First-principles data

Formula & Symmetry & System & Functional & Remark & Work function [eV] \\
\hline
MgCoAs (110) surface & Pnma, No. 62 & film thickness 6.7 Å & r2SCAN+rVV10 & doubtful & 4.05 \\
HfZr2C3 (10-10) surface & P-3m1, No. 164 & film thickness 5.7 Å & r2SCAN+rVV10+SOC & - & 3.82 \\